monoclinic hafnium(IV) oxide, tin-for-hafnium substitution complexed with copper in an interstitial position, charge 0, spin 1/2, about C1 symmetry, nucleus: Hf with 7 O at 2.02 to 2.26 Å, 3.91 Å from the atom with the most spin by PBEsol on HSE06 geometries (remark: hardly checked against measurements for such a metal; this charge is never the stable one; the isotropic part lacks core polarization) -> isotropic hyperfine coupling constant of ¹⁷⁷Hf 6.60 MHz, dipolar ¹⁷⁷Hf hyperfine coupling constant T (A∥ = a_iso + 2T) 0.91 MHz